Simulation summary

When WO3 [P4/nmm] is calculated with r²SCAN, the calculated largest energy gap near the Fermi level is 0.937 eV and the calculated E_LUMO − E_HOMO is 0.937 eV. In experiments on WO3 (P21/c), the band gap is 2.7 eV (indirect).

We ran HSE06 on Sr substituting for Y in trigonal YGaN2 [P3m1] (1 of 9 replaced) and found that its calculated largest energy gap near the Fermi level is 1.614 eV, its calculated E_LUMO − E_HOMO is 1.614 eV, its total spin magnetic moment of the cell is 1 μ_B and its maximum spin magnetic moment on a single atom is 0.585 μ_B.